According to ωB97M-V//ωB97X-D3(BJ), the gas-phase dissociative ionization e⁻ + CH2FCHF → C2H3F + F⁺ + 2 e⁻ (parent molecule: 1,2-difluoroethyl radical) (remark: not checked against measurements) has a thermodynamic energy threshold E_thr at 0 K of 19.41 eV.

According to ωB97M-V//ωB97X-D3(BJ), the gas-phase dissociative electron attachment e⁻ + GaMe2(OMe) → GaMe(OMe)⁻ + CH3 (remark: not checked against measurements) has a thermodynamic energy threshold E_thr at 0 K of 1.73 eV.